First-principles data

r2SCAN run on a regular Si-O bond near the interface of SiO2 on Si0.5Ge0.5(001) strained to Si, 0.6 Å into the Si0.5Ge0.5 from interface 1, total charge 0, reaction: Si-O + NH3 → Si-NH2 + H-O (remark: one path at one site in one model; the bonds that change differ from those named; not checked against measurements) finished: E_IS relative to neutral site + NH3(g) = 0.30 eV, energy of the final state with respect to the neutral site plus free NH3 = 1.82 eV